First-principles data

When an interstitial hydrogen atom adjacent to a germanium-for-lanthanum substitution in A-type La2O3 (charge +2, C1 symmetry, local vibrational mode: the highest of 3 found about its light atoms, mainly a stretch of O-H) is calculated with r2SCAN (remark: rough, as the stretch pulls hard on its neighbours), the ω_harm is 3546 cm^-1, the harmonic frequency with the defect's H replaced by D is 2581 cm^-1 and the harmonic frequency ω with an O atom 0.97 Å away from the defect's H labeled as ¹⁸O instead of ¹⁶O is 3534 cm^-1. We ran r2SCAN on interstitial He in rutile SnO2 [P42/mnm] (in the lowest form on its migration path) (remark: not checked against measurements) and found that its algebraically smallest eigenvalue of P_ij, the elastic dipole tensor, in the 0 charge state (positive if the crystal expands) is 0.9 eV, its second-largest principal component of the elastic dipole tensor for charge state 0 (positive if the defect expands the lattice) is 1.0 eV and its largest eigenvalue of the defect force-dipole tensor at charge 0 (positive when the defect expands the lattice) is 6.3 eV.